Calculated properties

compound & functional & result \\
\hline
CHNCH on the (111) surface of iridium & rev-vdW-DF2 & nearest surface Ir distance from adsorbate C 2.00 Å; internal C-H bond length of the adsorbate 1.10 Å; d$_{max}$(C-N) within the adsorbate 1.38 Å \\
CH3C(CH)CH adsorbed on Al/Ir-terminated IrAl(110) & rev-vdW-DF2 & nearest surface Ir distance from adsorbate C 1.99 Å; internal C-H bond length of the adsorbate 1.10 Å; longest C–C bond in the adsorbed species 1.52 Å \\